Simulation summary

Fe2Co3Ga (C2/m); MACE-MPA-0 (machine-learned potential) (remark: doubtful: the cell and its end members may not have kept one structure); energy of mixing from Co5Ga and Fe5Ga in the C2/m structure -20.99 meV/atom
Fe3Co2Ga (#12); r²SCAN (remark: doubtful: the cell and its end members may not have kept one structure); energy of mixing from Co5Ga and Fe5Ga in the C2/m structure -58.12 meV/atom